Calculated properties

Task: estimate the DFT (PBEsol) result for TaNbAsP (Pmm2) (superlattice with 2/2 periodicity).
Answer: density of states within about 0.4 eV of the Fermi level 0.229 states/eV per atom

Task: estimate the DFT-LDA result for HfTiNb2C2N2 (P3m1) (2 + 2 superlattice).
Answer: density of states within about 0.4 eV of the Fermi level 0.262 states/eV per atom

Q: What does DFT (PBEsol) give for Mo2P2O (R-3m)?
A: The density of states within about 0.4 eV of the Fermi level is 0.600 states/eV per atom.

Task: estimate the PW91 result for GaAlCO (P3m1) (remark: doubtful).
Answer: density of states within about 0.4 eV of the Fermi level 0.102 states/eV per atom

Q: What does TPSS give for α-titanium (P63/mmc) (remark: doubtful: the average over energy may be far from the value at the Fermi level itself, and can even change the other way)?
A: The density of states within about 0.4 eV of the Fermi level is 1.164 states/eV per atom.

Task: estimate the TPSS result for ZrTaN2 (C2/m).
Answer: density of states within about 0.4 eV of the Fermi level 0.335 states/eV per atom

Q: What does DFT-LDA give for MoWGe2Si2 (P4mm) (superlattice with 1/1 periodicity)?
A: The density of states within about 0.4 eV of the Fermi level is 0.186 states/eV per atom.

Task: estimate the SCAN result for Hf2Zr2H7O (Cmm2) (superlattice with 1/1 periodicity) (remark: doubtful).
Answer: density of states within about 0.4 eV of the Fermi level 0.283 states/eV per atom

Q: What does BLYP give for A15 triniobium aluminide?
A: The density of states within about 0.4 eV of the Fermi level is 1.282 states/eV per atom.

Task: estimate the DFT (PBE) result for Pb2CGe (P63mc).
Answer: density of states within about 0.4 eV of the Fermi level 0.373 states/eV per atom

Q: What does DFT (r2SCAN) give for palladium (Pd) (remark: doubtful)?
A: The density of states within about 0.4 eV of the Fermi level is 1.593 states/eV per atom.

Q: What does DFT (r2SCAN) give for AgCuSn (I4/mmm)?
A: The density of states within about 0.4 eV of the Fermi level is 0.317 states/eV per atom.